Computed values

- Fe$_5$Co$_4$Ge (C2/m, No. 12), (100) surface plane: DFT (r2SCAN) adsorption energy of O by r2SCAN -0.593 eV
- TiGeSi (Cmcm, No. 63), (010) surface plane: DFT (r2SCAN) adsorption energy of O by r2SCAN 0.069 eV
- Mo$_2$Fe$_3$Si (P6$_3$/mmc, No. 194), (11$\bar{2}$0) surface plane, slab: large: DFT (r2SCAN) adsorption energy of O by r2SCAN -1.965 eV
- CeAuAl$_3$ (I4mm, No. 107), (112) surface plane: DFT (r2SCAN) adsorption energy of O by r2SCAN -2.287 eV, adsorption energy of OOH by r2SCAN 1.92 eV, adsorption energy of O less that of OOH by r2SCAN -4.20 eV
- La$_3$Pt$_2$ (R$\bar{3}$, No. 148), (10$\bar{1}$1) surface plane: DFT (r2SCAN) adsorption energy of O by r2SCAN -3.38 eV, adsorption energy of CO by r2SCAN -2.81 eV, adsorption energy of O less that of CO by r2SCAN -0.567 eV
- Mn$_3$Pd$_5$Sn$_2$ (R$\bar{3}$m, No. 166), (11$\bar{2}$0) surface plane, slab: large: DFT (r2SCAN) adsorption energy of O by r2SCAN -0.42 eV, adsorption energy of CO by r2SCAN -0.95 eV, adsorption energy of O less that of CO by r2SCAN 0.53 eV
- TiCo2B4 (Immm), (112) surface: DFT (r2SCAN) adsorption energy of O by r2SCAN -1.46 eV
- ZrNb$_3$C$_4$ (R$\bar{3}$m, No. 166), (01$\bar{1}$8) surface plane, slab: large: DFT (r2SCAN) adsorption energy of O by r2SCAN -0.182 eV